DFT results

F6 Pb2 Sr1 (space group I4/mmm, No. 139) was studied in r2SCAN+rVV10, where its formation enthalpy equals -3.00 eV atom⁻¹. Co1 Sb2 (space group Pa-3, No. 205) was studied in PBE (remark: doubtful: it includes the strain energy of another functional's geometry), where its formation enthalpy equals -0.01 eV atom⁻¹. When Co1 Sb2 (P21/c) is measured, the formation enthalpy is -54 kJ/mol (298 K). Within WC, S2 Se2 Sn1 V1 (space group P-3m1, No. 164) (remark: doubtful: it includes the strain energy of another functional's geometry) is found to have a formation enthalpy of -0.54 eV atom⁻¹. Within MACE-MPA-0 (machine-learned potential), Nb1 Se4 Ti1 (space group Pmn21, No. 31) is found to have a formation enthalpy of -0.82 eV atom⁻¹.